Simulation summary

| compound | space group | functional | resistivity rise at 300 K [% per K] | resistivity at 77 K [μΩ cm] | resistivity of 8nm wire along best of three axes at 300 K [μΩ cm] | current weighted mean free path at 300 K [nm] | Drude lifetime at 300 K [fs] | electronic thermal conductivity by Wiedemann Franz at 300 K [W/(m K)] |
|---|---|---|---|---|---|---|---|---|
| CoW2B2 | Immm, no. 71 | PBEsol+SOC | 0.43 | 1.9 | 25 | 6.1 | 15 | 37 |